Q: What does DFT-r2SCAN give for Mn at the Σ5 (310)[001] symmetric tilt grain boundary in fcc Cu (most stable site, one solute atom per 0.81 nm²)?
A: The distance between the manganese solute and its closest copper neighbor is 2.64 Å, the Bader charge of solute Mn is 0.84 e, the on-site moment of the Mn solute by Hirshfeld population analysis is 4.18 μ_B and the V_Voronoi of the Mn solute is 14.6 Å³.